PtNi2Si6 in #139 | MACE-MPA-0 (machine-learned potential) (remark: without LO-TO splitting) | top zone-centre optical mode 320 cm-1
Cu5Ag4 in #87 | SevenNet-l3i5 (machine-learned potential) (remark: without LO-TO splitting) | top zone-centre optical mode 201 cm-1
K2Na2PoSe in P4/nmm | LDA (remark: without LO-TO splitting) | top zone-centre optical mode 218 cm-1
C31H16Br2N9 in #2, at p = 3 GPa | r²SCAN+D3(BJ) (remark: without LO-TO splitting) | top zone-centre optical mode 3324 cm-1
ordered ZnSn0.5Si0.5As2 in #121 | PET-MAD-S 1.6 (machine-learned potential) (remark: without LO-TO splitting) | top zone-centre optical mode 388 cm-1
Li2SiF6 in P321, on the lattice of Li2GeF6 | r²SCAN (remark: without LO-TO splitting) | top zone-centre optical mode 787 cm-1
TiPd5Si in P4/mmm | PET-OMat-S (machine-learned potential) (remark: without LO-TO splitting) | top zone-centre optical mode 346 cm-1
CaMgS2 in #59 | PBEsol (remark: without LO-TO splitting) | top zone-centre optical mode 428 cm-1